DFT results

r2SCAN+U predicts that tetragonal Y3Fe4GaO12 in I-42d has a density of 5.27 g/cm³ and an energy above competing phases of 0 meV/atom. r2SCAN+D4 gives rhombohedral As2Te3 a density of 6.20 g/cm³ and an energy above competing phases of 19 meV/atom. In the lab, As2Te3 (monoclinic, C2/m) shows a density of 6.25 g/cm³.